| Crystal | System | Theory | Remark | Large-signal permittivity along b over ±1 MV/cm | Induced polarization along b at 1 MV/cm (stiffer sense) [μC cm⁻²] | Energy storage density at 1 MV/cm along b, in the stiffer direction [J/cm³] | Induced dipole moment per unit volume at 1 MV/cm along the dielectrically softer sense of b [μC cm⁻²] | Stored energy density ∫E dP from 0 to 1 MV/cm along b, on the softer side of the P–E curve [J/cm³] |
|---|---|---|---|---|---|---|---|---|
| rutile TiO2 with 1 La for Ti and 1 F for O in 16 formula units | lowest arrangement found, stress-free, space group Cm, the ideal rutile cell's axes a ≤ b, single domain at 0 K and fixed strain | PBEsol | the same calculation in r2SCAN+rVV10 missed its lab check; the rutile cell is partly reconstructed; the rutile cell can't hold a distortion that may lower it; the cell is polar, so this may be a frozen ferroelectric's response; undoped rutile TiO2 comes out much too soft | 115 | 9.49 | 3.88 | 10.70 | 4.17 |